Computed values

LaZrIr (P4/nmm) | r2SCAN | imaginary part of the interband dielectric function at 0.5 eV: 41 | imaginary part of the interband dielectric function at 0.75 eV: 21 | imaginary part of the interband dielectric function at 1 eV: 14 | imaginary part of the interband dielectric function at 1.25 eV: 16 | imaginary part of the interband dielectric function at 1.5 eV: 21 | imaginary part of the interband dielectric function at 2 eV: 14